Computed values

GeSi₂O₆ (C2) was studied in DFT-PBE, where its a equals 8.806 Å, its lattice parameter b equals 4.999 Å, its lattice parameter c equals 5.573 Å, its ρ_calc equals 3.043 g/cm^3, its mean nearest-neighbour (NN) spacing equals 1.645 Å and its angle between the a and c axes of the conventional cell equals 90.66 °.